Calculated properties

Cs<sub>3</sub>I<sub>2</sub>Cl in P-3m1 / HSE / calculated smallest direct gap 5.02 eV / calculated band-gap energy (incl. SOC) 4.69 eV / calculated minimum vertical band gap in the presence of SOC 4.69 eV